Computed values

monoclinic As$_{2}$S$_{3}$ (C2/m, #12) was studied in PBE+D3(BJ), where its electron effective mass equals 0.32 electron masses.
Within SCAN, rhombohedral NbNaN$_{2}$ (R$\bar{3}$m, #166) is found to have an electron effective mass of 0.59 electron masses.
Within PBEsol, orthorhombic CsGeI$_{2}$Br (Pmmm, #47) (+1% biaxial strain in the (001) plane) (remark: doubtful) is found to have an electron effective mass of 0.20 electron masses.
Within PBE, Sn2HfTiO6 (Fm-3m) is found to have an electron effective mass of 0.25 electron masses.
rhombohedral SbIn$_{3}$O$_{6}$ (R3, #146) was studied in PBEsol, where its electron effective mass equals 1.08 electron masses.
Sc4GaN5 (C2/m) was studied in WC, where its electron effective mass equals 0.30 electron masses.
monoclinic MoWSe$_{4}$ (C2/m, #12) (-3% uniaxial strain along [010]) was studied in PBE+D3(BJ) (remark: doubtful), where its electron effective mass equals 0.46 electron masses.
Within r²SCAN+D3(BJ)-ATM, rhombohedral ZnMgO$_{2}$ (R3m, #160) (+2.4% biaxial strain in the (0001) plane, other dimensions held) is found to have an electron effective mass of 0.27 electron masses.
Within PBE, Na2TaNbO6 (P4/mmm) (remark: doubtful) is found to have an electron effective mass of 0.41 electron masses.
Within RPBE, a nanosheet of ZrNBr (+1% biaxial strain in its plane) is found to have an electron effective mass of 0.59 electron masses.
trigonal W$_{4}$Se$_{3}$Te$_{5}$ (P3m1, #156) (+1.6% biaxial strain in the (0001) plane) was studied in rev-vdW-DF2, where its electron effective mass equals 0.52 electron masses.
rhombohedral Al$_{3}$Ga$_{2}$P$_{3}$As$_{2}$ (R3m, #160) was studied in PBE, where its electron effective mass equals 0.12 electron masses.
monoclinic Al$_{5}$PAs$_{3}$Sb (Cm, #8) was studied in PBE+D3(BJ) (remark: doubtful), where its electron effective mass equals 0.36 electron masses.
Within r²SCAN+rVV10, cubic Hf$_{5}$SiN$_{8}$ (F$\bar{4}$3m, #216) is found to have an electron effective mass of 0.42 electron masses.
Within r2SCAN, monoclinic YGa$_{3}$N$_{4}$ (Cm, #8) is found to have an electron effective mass of 0.18 electron masses.
tetragonal Hf$_{2}$CaSrO$_{6}$ (I$\bar{4}$2m, #121) (-3.6% biaxial strain in the (001) plane) was studied in r2SCAN, where its electron effective mass equals 1.03 electron masses.